{"compound": "the gas-phase dissociative electron attachment e⁻ + TeH(SMe) → Te(SMe)⁻ + H", "method": "ωB97M-V//ωB97X-D3(BJ)", "remark": "not checked against measurements", "0 K thermochemical threshold energy [eV]": 0.61}
{"compound": "the gas-phase dissociative electron attachment e⁻ + ZnEt(vinyl) → Zn(vinyl) + C2H5⁻", "method": "ωB97M-V//ωB97X-D3(BJ)", "remark": "not checked against measurements", "0 K thermochemical threshold energy [eV]": 3.15}
{"compound": "gas-phase dissociative electron attachment e⁻ + Ni(acac)2 → Ni(acac) + acac⁻", "system": "acac: acetylacetonato", "method": "r²SCAN-D4//ωB97X-D3(BJ)", "remark": "not checked against measurements; a ground state's spin is unsure", "0 K thermochemical threshold energy [eV]": 1.40}
{"compound": "the gas-phase dissociative ionization e⁻ + HfF → Hf⁺ + F + 2 e⁻", "method": "B2GP-PLYP-D3(BJ)//ωB97X-D3(BJ)", "remark": "not checked against measurements; includes a large, rough spin-orbit shift; an atom's spin-orbit lowering may be too small", "0 K thermochemical threshold energy [eV]": 13.37}
{"compound": "dissociative ionization of gas-phase COI2 by electron impact to give CI2⁺ + O + 2e⁻", "method": "r²SCAN-D4//ωB97X-D3(BJ)", "remark": "not checked against measurements", "0 K thermochemical threshold energy [eV]": 15.42}
{"compound": "gas-phase dissociative ionization e⁻ + PhEt → Ph⁺ + C2H5 + 2 e⁻", "system": "parent molecule: ethylbenzene", "method": "r²SCAN-D4//ωB97X-D3(BJ)", "0 K thermochemical threshold energy [eV]": 12.16}
{"compound": "gas-phase dissociative ionization e⁻ + GaCl2(StBu) → GaCl(StBu) + Cl⁺ + 2 e⁻", "method": "B2GP-PLYP-D3(BJ)//ωB97X-D3(BJ)", "remark": "not checked against measurements", "0 K thermochemical threshold energy [eV]": 17.07}
{"compound": "gas-phase dissociative ionization e⁻ + CH2(SiMe3)2 → CH2SiMe3⁺ (rearranged) + SiMe3 + 2 e⁻", "system": "parent molecule: bis(trimethylsilyl)methane", "method": "ωB97M-V//ωB97X-D3(BJ)", "remark": "not checked against measurements", "0 K thermochemical threshold energy [eV]": 10.38}
{"compound": "gas-phase dissociative electron attachment e⁻ + TiCl2(NMe2) → TiCl(NMe2)⁻ + Cl", "method": "ωB97M-V//ωB97X-D3(BJ)", "remark": "not checked against measurements; a ground state's spin is unsure", "0 K thermochemical threshold energy [eV]": 4.08}
{"compound": "electron-induced dipolar dissociation of gaseous SiFI3 into F⁻ and SiI3⁺", "method": "PBE0-D3(BJ)//ωB97X-D3(BJ)", "remark": "not checked against measurements", "0 K thermochemical threshold energy [eV]": 9.95}
{"compound": "gas-phase ion-pair formation e⁻ + AlMeCl → AlMe⁺ + Cl⁻ + e⁻", "method": "B2GP-PLYP-D3(BJ)//ωB97X-D3(BJ)", "remark": "not checked against measurements", "0 K thermochemical threshold energy [eV]": 7.78}
{"compound": "SnCl2(O2CH) + Cl⁻ channel of DEA to gaseous SnCl3(O2CH)", "method": "PBE0-D3(BJ)//ωB97X-D3(BJ)", "remark": "not checked against measurements", "0 K thermochemical threshold energy [eV]": -0.11}
{"compound": "the gas-phase dissociative electron attachment e⁻ + BMe(NH2) → BMe + NH2⁻", "method": "CCSD(T)//ωB97X-D3(BJ)", "remark": "not checked against measurements", "0 K thermochemical threshold energy [eV]": 3.71}
{"compound": "gas-phase dissociative ionization e⁻ + AuMe(PF3) → AuMe⁺ + PF3 + 2 e⁻", "method": "PBE0-D3(BJ)//ωB97X-D3(BJ)", "remark": "not checked against measurements", "0 K thermochemical threshold energy [eV]": 10.85}
{"compound": "ionizing collision of an electron with a free PtOBr molecule producing PtBr + O⁺ + 2e", "method": "PBE0-D3(BJ)//ωB97X-D3(BJ)", "remark": "not checked against measurements; a ground state's spin is unsure", "0 K thermochemical threshold energy [eV]": 17.71}
{"compound": "electron-induced dipolar dissociation of gaseous AlH(OSiH3) into H⁻ and Al(OSiH3)⁺", "method": "B2GP-PLYP-D3(BJ)//ωB97X-D3(BJ)", "remark": "not checked against measurements", "0 K thermochemical threshold energy [eV]": 9.68}